Calculations on an O vacancy near the interface of orthorhombic HfO2(100) on amorphous SiO2 (4.6 Å into the amorphous SiO2 from interface 2, at a site bonded to 2 Si) with HSE06 (remark: one site in one model; not converged with the cell's size; this method missed its lab check) yield a (+2/0) charge transition level above the VBM of orthorhombic HfO₂ of 2.20 eV, a depth of the (+2/0) trap level below the conduction band edge of orthorhombic HfO₂ of 3.84 eV, an ε(+2/0) − E_VBM, a-SiO₂ of 2.69 eV and a trap depth below the conduction band of amorphous SiO₂, +2/0 transition of 4.78 eV. Calculations on interstitial hydrogen close to the interface of o-HfO₂(100) with amorphous Al₂O₃ (3.5 Å from interface 1 in a-Al₂O₃, bonded to 1 O for q = +1 and to 2 Al for q = -1) with HISS (remark: one site in one model; its depth differs with its charge; the same calculation in HSE06 missed its lab check) yield a (+1/-1) charge transition level above the VBM of orthorhombic HfO₂ of 4.77 eV.